DFT results

Within rev-vdW-DF2//r2SCAN+rVV10, the reaction [C6H6N]* + MoO2Cl2 → Cl* + [C6H6N]MoO2Cl at a full inhibitor layer of aniline (bound by aniline + OH* → C6H6N* + H2O; 4.3 per nm²) on amorphous InGaZnO4 with 6.9 OH per nm² (1.16 nm² cell) (remark: not checked against measurements; one patch of a glass that a learned potential made; the slab has a lower form) is found to have an adsorbed-product state energy with respect to the isolated reactants of -0.86 eV and a ΔE$_r$ for non-interacting reactants going to non-interacting products of -0.14 eV.

Within RPBE//r2SCAN+rVV10, the reaction N-H* + N-AlMe(OiPr)* → (N)2Al(OiPr)* + CH4 (later ligand exchange; following N-H* + AlMe2(OiPr) → N-AlMe(OiPr)* + CH4; the grafted Al is bonded to one N and one NH2 of the surface) on NH$_2$- and H-covered AlN(10$\bar{1}$0), each outermost Al bearing one NH$_2$ and each outermost N one H (0.93 nm² supercell) (remark: not checked against measurements; may be largely strain) is found to have an energy of reaction to the separated products of -0.18 eV, a ΔE$_{rxn}$ (adsorbed products, before desorption) of -0.07 eV and a desorption energy of the volatile product of -0.11 eV.

Within rev-vdW-DF2, the reaction H$_2$* + Cl* → HCl* + H* on Al/Sc-terminated Al$_3$Sc(111) (remark: not checked against measurements) is found to have a reaction energy at infinite separation of the adsorbed species of 1.23 eV.

The reaction [C4H10O3Si]H* + HfCp(NMe2)3 → [C4H10O3Si]Hf(C5H5)(NMe2)2* + HNMe2 (HfCp(NMe2)3 = (cyclopentadienyl)tris(dimethylamido)hafnium) at a full inhibitor layer of butyltrihydroxysilane (bound by Si(nBu)(OH)3 + NH2* → SiC4H11O3* + NH3; 3.4 per nm²) on NH$_2$/NH-terminated amorphous Si$_3$N$_4$ (4.3 NH$_2$/nm², 4.3 NH/nm²) (surface cell area 1.16 nm²) was studied in ωB97M-V//r2SCAN+rVV10 (remark: not checked against measurements; its edge-sharing tetrahedra may be unusually reactive; one patch of a glass that a learned potential made; the slab has a lower form), where its adsorbed-product state energy with respect to the isolated reactants equals -1.00 eV.

CHCHCHCHC* → CHCHCHCH* + C* on Si-terminated tetragonal MoSi$_2$(112) was studied in optB88-vdW//rev-vdW-DF2 (remark: not checked against measurements; the surface itself rearranges), where its reaction energy at infinite separation of the adsorbed species equals 1.28 eV.

The reaction Si-CH3 + H2O → Si-OH + CH4 of one molecule with one Si-CH3 bond in hydrogenated amorphous silicon carbide (SiC:H) with 42% H (modelled as Si40C44H60) (lowest found in a search over such bonds) was studied in PBE0-D3(BJ) on r2SCAN+rVV10 geometries (remark: the same calculation in r2SCAN+rVV10 missed its lab check on reaction energies; the glass is a bond-switching model), where its reaction energy (relative to the gas-phase molecule and pristine glass, by-product in the gas phase, negative if exothermic) equals -1.19 eV.

the reaction SiOCH(CH2N(CH3)2)(CH3)* → dmap* + Si* on Ni/Si-terminated NiSi(010) (axes b < a < c) (dmap: 1-dimethylamino-2-propoxide) was studied in RPBE//rev-vdW-DF2 (remark: not checked against measurements), where its reaction energy at infinite separation of the adsorbed species equals -0.09 eV.

the reaction Ir(acac)3* + H* → Ir(acac)2* + Hacac* on Ir(111) (Hacac: acetylacetone (enol), acac: acetylacetonate) was studied in optB88-vdW//rev-vdW-DF2 (remark: this method puts whole depositions too far uphill), where its reaction energy at infinite separation of the adsorbed species equals -0.87 eV.

The reaction O-H* + Si2Cl6 → O-Si(SiCl3)Cl2* + HCl (first ligand exchange; SiCl3 = trichlorosilyl) on (0001)-oriented α-Al$_2$O$_3$ with a hydroxylated surface, 15.3 bridge-bonded OH per nm² (1.37 nm² supercell) was studied in HSE06-D3(BJ)//r2SCAN+rVV10 (remark: not checked against measurements), where its reaction energy at the most stable site found, from separated reactants to separated products equals -1.25 eV.

the surface reaction Al(CH$_3$)Br_ads → Al(CH$_3$)_ads + Br_ads on single-crystal Mo(110) was studied in r2SCAN+rVV10//rev-vdW-DF2 (remark: this method puts whole depositions too far uphill; a bond is so stretched that an adsorbate may be little more than its pieces), where its reaction energy at infinite separation of the adsorbed species equals -0.33 eV.

Within r2SCAN+rVV10, the reaction Cl* + H* → HCl(g) (recombinative desorption) with one atom from each of two neighbouring top atoms that aren't dimerised (SiH-Cl and SiH-H) on Si(001)-2×1:H (otherwise fully H-covered) at +1.5% in-plane strain (2.44 nm² supercell) (remark: not checked against measurements) is found to have an energy of reaction to the separated products of 0.98 eV, a ΔE$_{rxn}$ (adsorbed products, before desorption) of 0.83 eV and a desorption energy of the volatile product of 0.15 eV.

the reaction AlI* → Al* + I* on Al-terminated θ-CuAl2(001) was studied in rev-vdW-DF2 (remark: this method puts whole depositions too far uphill), where its reaction energy at infinite separation of the adsorbed species equals -0.23 eV.

Al–Cl bond cleavage (Al(N(CH$_3$)$_2$)3Cl* → Al(N(CH$_3$)$_2$)3* + Cl*) on the Al/Ir termination of IrAl(110) was studied in RPBE//rev-vdW-DF2 (remark: this method puts whole depositions too far uphill), where its reaction energy at infinite separation of the adsorbed species equals -0.52 eV.

Within RPBE//rev-vdW-DF2, decomposition of adsorbed CH$_3$C(C)NC(CH$_3$)NC(CH$_2$)CH$_2$ to adsorbed CH$_3$C(N)NC(CH$_2$)CH$_2$ and adsorbed CH$_3$CC on the Cu(111) surface (remark: not checked against measurements) is found to have a reaction energy at infinite separation of the adsorbed species of -0.08 eV.

the surface reaction CHCHCHCHCHC* + O* ⟶ CCHCHCHCHC* + OH* on the Rh(111) slab was studied in rev-vdW-DF2 (remark: not checked against measurements), where its reaction energy at infinite separation of the adsorbed species equals 0.10 eV.

Within rev-vdW-DF2//r2SCAN+rVV10, the reaction SiPh(OMe)3 → SiPh(OMe)2* + OMe* (SiPh(OMe)3 = trimethoxy(phenyl)silane) on bare W(110) (1.13 nm² cell) (remark: not checked against measurements) is found to have a reaction energy to the adsorbed products relative to the separated reactants (annealed surface) of -4.31 eV.